Simulation summary

Q: What does r²SCAN give for Cs2TiBr5I [I4mm]?
A: The lowest q = 0 optical phonon frequency ν_opt (minus sign if imaginary) is 30.60 cm⁻¹, the orientationally averaged electronic relative permittivity ε_r,∞ is 3.743 and the mean long-wavelength refractive index is 1.935.

Q: What does PBEsol+DMFT give for TiAg₃ intermetallic [I4/mmm]?
A: The largest screened d-shell local moment in the paramagnetic phase is 0.800 μ_B, the largest instantaneous d-shell moment m_inst is 1.852 μ_B and the ratio of the quasiparticle effective mass to the band mass is 1.671.

Task: estimate the PBEsol result for tungsten hafnium silicide (WHfSi₂) [Imm2].
Answer: isotropic Poisson ratio (VRH) 0.377, longitudinal wave speed c_L in a polycrystal 4.652 km s⁻¹, transverse elastic wave velocity in the polycrystal 2.070 km s⁻¹ and elastic Debye temperature θ_D 277.0 K

Q: What does mTASK give for TiNbRu₃Al intermetallic [Amm2]?
A: The near-Fermi-level density of states (DOS, window half-width ≈ 0.2 eV) is 0.149 states/eV per atom.

Q: What does r2SCAN+D4 give for strontium zincate (SrZnO₂) [R-3m] (remark: doubtful: it includes the strain energy of another functional's geometry)?
A: The enthalpy of formation is -2.22 eV per atom.

Q: What does Stillinger-Weber (force field) give for ordered Cd₀.₇₅Hg₀.₂₅Se₀.₅S₀.₂₅Te₀.₂₅ [Cm]?
A: The transverse elastic wave velocity in the polycrystal is 2.058 km s⁻¹ and the elastic Debye temperature θ_D is 223.8 K.

Task: estimate the r2SCAN-L result for CsRb3Pb4Br12 [Pm].
Answer: electron effective mass m* 0.68 mₑ

Q: What does BEEF-vdW give for Ag2CdGeS2Se2 [Fmm2] (remark: doubtful: the gap is so narrow that the bands may be crossed or inverted)?
A: The calculated minimum vertical band gap is 0.111 eV.

Q: What does r²SCAN give for ordered Ga₀.₂₅Al₀.₇₅P₀.₇₅Sb₀.₂₅ [Pmm2]?
A: The cell parameter a is 3.988 Å, the b is 3.990 Å, the lattice parameter c is 11.30 Å, the ρ_calc is 3.375 g/cc and the mean nearest-neighbour distance is 2.420 Å.

Task: estimate the rSCAN result for SrAgGe3 [I4mm] (remark: doubtful: it includes the strain energy of another functional's geometry).
Answer: enthalpy of formation -0.26 eV per atom

Q: What does GW (G0W0@r2SCAN) give for rubidium calcium cadmium telluride (Rb₂CaCd₂Te₄) [C2/m]?
A: The calculated minimum vertical band gap is 2.650 eV.

Q: What does mBEEF give for strontium palladium fluoride (SrPdF₆) [R-3m]?
A: The calculated bandgap is 2.74 eV.

Q: What does optB86b-vdW give for zirconium tungsten sulfide (ZrWS₄) [Cm]?
A: The near-Fermi-level density of states (DOS, window half-width ≈ 0.2 eV) is 0.564 states/eV per atom.

Task: estimate the MACE-MPA-0+D3(BJ) (machine-learned potential) result for ordered In₀.₂Ga₀.₈As₀.₄Sb₀.₆ [Imm2] (biaxial ε_∥ = -1%, (001) plane).
Answer: atomic volume 27.2 Å³/atom

Q: What does PBEsol give for magnesium tin zinc telluride (Mg₂SnZn₂Te₅) [Imm2] (remark: without LO-TO splitting)?
A: The highest phonon wavenumber at q = 0 (without LO–TO splitting) is 274 cm⁻¹.

Q: What does PBEsol give for potassium hexachloroplumbate(IV) (K₂PbCl₆) [P-3m1]?
A: The calculated bandgap is 1.13 eV.

Task: estimate the PBE0-1/3 result for Rh2O3(II)-type diindium trioxide (biaxial ε_∥ = +1.5%, (010) plane).
Answer: lowest q = 0 optical phonon frequency ν_opt (minus sign if imaginary) 98.49 cm⁻¹

Q: What does PET-OMat-S (machine-learned potential) give for Ni₄ZnAl₃ intermetallic [P4/mmm]?
A: The G_Hill is 59.06 GPa, the Hill Young's modulus E_H is 157.2 GPa, the elastic stiffness constant C11 is 185.6 GPa, the elastic stiffness constant C12 is 140.3 GPa, the elastic stiffness constant C13 is 141.0 GPa and the elastic stiffness constant C33 is 178.9 GPa.

Task: estimate the HISS result for Ba₂MgInZn₂Ga₄ [C222].
Answer: calculated bandgap 0.00 eV

Task: estimate the r2SCAN+D3(BJ) result for Zr₂TiS₂Se₄ [P3m1].
Answer: calculated minimum vertical band gap 0.272 eV

Task: estimate the PBEsol result for gallium aluminum phosphide (GaAl₂P₃) [P3m1] (-3.6% biaxial strain in (0001), no Poisson relaxation).
Answer: calculated bandgap 1.08 eV

Q: What does PET-OMat-S (machine-learned potential) give for ScB₃N₄ [P-4m2]?
A: The lowest q = 0 optical phonon frequency ν_opt (minus sign if imaginary) is 122.7 cm⁻¹.

Task: estimate the PET-OMat-S (machine-learned potential) result for Pb5S4Te [R-3m].
Answer: elastic stiffness constant C44 38.65 GPa, isotropic Poisson ratio (VRH) 0.273, longitudinal wave speed c_L in a polycrystal 3.281 km s⁻¹, transverse elastic wave velocity in the polycrystal 1.833 km s⁻¹ and elastic Debye temperature θ_D 198.6 K

Q: What does r²SCAN give for BeZnSTe [R3m] (uniaxial strain ∥ [0001]: -0.8%)?
A: The average transverse strain is 0.206 %.